First-principles data

According to transition-state theory on HSE06-D3(BJ)//r2SCAN+rVV10, the reaction WCl4* + H2 → WHCl3* + HCl on amorphous HfO2 with 6.7 OH per nm², carrying the product of WCl5 → WCl4* + Cl* (1.19 nm² cell, gas at 10 Pa) (remark: not checked against measurements; one patch of a glass that a learned potential made) has a log10(r_net / s⁻¹) per site at 150 °C, competing reactions neglected of -12.1, a log10(r_net / s⁻¹) per site at 250 °C, competing reactions neglected of -9.3, a log10(r_net / s⁻¹) per site at 350 °C, competing reactions neglected of -7.4 and a log10(r_net / s⁻¹) per site at 450 °C, competing reactions neglected of -6.0.